When the gas-phase reaction Ge(acnac)2 → Ge(acnac) + acnac (acnac: 4-methylamino-3-penten-2-onato) is calculated with CCSD(T)//PBE0-D3(BJ) (remark: not checked against measurements), the bond dissociation enthalpy at 298 K is 305.0 kJ/mol. When the gas-phase reaction HfCl3(hmds) → HfCl3 + hmds (hmds: bis(trimethylsilyl)amido) is calculated with PBE0-D3(BJ) (remark: not checked against measurements), the bond dissociation enthalpy at 298 K is 468.0 kJ/mol and the reaction entropy at 298 K and 1 bar is 214 J/(mol K).